DFT results

chalcocyanite (copper(II) sulfate); r²SCAN+U; shear modulus 34 GPa; Young's modulus 89 GPa
Rh2MnPb (Fm-3m); r²SCAN; shear modulus 51 GPa; Young's modulus 140 GPa
tetragonal ThPtSi3 (I4mm); r²SCAN; shear modulus 62 GPa; Young's modulus 163 GPa
cubic Cs2HgCdF6 (Fm-3m); GGA-PBEsol; shear modulus 20 GPa; Young's modulus 53 GPa
chalcopyrite NaPN2; r²SCAN; shear modulus 93 GPa; Young's modulus 228 GPa
orthorhombic Cu2NiTiO4 (Pbcm); r²SCAN+U; shear modulus 50 GPa; Young's modulus 135 GPa
Zr3NbBe2B6 (P6/mmm); r²SCAN; shear modulus 218 GPa; Young's modulus 492 GPa
tetragonal Ti4N5 (I4/m); r²SCAN; shear modulus 169 GPa; Young's modulus 409 GPa